compound	system	method	remark	Ta–H bond length [Å]	minimum Ta–Ta bond length [Å]	longest Ta–Ta bond length [Å]	Ta(surface)-C(adsorbate) bond distance [Å]
clean Ta(110)	surface Ta atom (bonded to H and 10 Ta, and to C of the adsorbate; 0.1 Å above the adsorbate-free surface's top heavy atom; one of 5 alike) beside reacted AlMe3 (split into C2H5Al (on Ta), H (on Ta) and CH3 (on Ta)), surface concentration Γ = 0.81 nm⁻²	r²SCAN+rVV10	other products may be lower	2.29	2.79	3.34	2.45